{"compound": "Ti₂BiAs₃", "space_group": "Fmm2", "method": "LDA", "N(E) within ~0.4 eV of EF [states/eV per atom]": 0.323}